DFT results

elemental silicon, Se_Si–S_Si center, +2 charge state, C_3v configuration
functional: r²SCAN
S–Si separation averaged over 3 neighbours of the defect's sulfur atom (64-site supercell, single-k-point sampling): 2.283 Å
total magnetic moment (spin contribution): 0 Bohr magnetons

4H-carborundum, S_C–S_C center, polytype 4H, total charge Q = +1, local symmetry Cs
functional: HSE06 at r2SCAN's lattice
mean S–Si distance (defect S to 3 Si neighbours): 2.160 Å